Calculated properties

Compound  Space group  Case  Method  Remark  Result
monoclinic BeP2  C2/c, monoclinic  Al substituting for Be (site 1 of 2), 1 out of 8  DFT-PBEsol  doubtful  ΔE_sub 0.73 eV
Heusler InAu2Y  Fm-3m, cubic  (1 1 0) surface plane, d_slab = 9.7 Å  DFT-PBEsol  -  surface energy γ 1.10 J/m²
tetragonal Rh2YbSi2  I4/mmm, tetragonal  Pd substituting for Rh, 1 out of 10  DFT-PBEsol  -  ΔE_sub 0.56 eV
CaPt2O4  P42/mmc  Cu substituting for Pt, 1 in 8  r2SCAN+rVV10  -  ΔE_sub 0.05 eV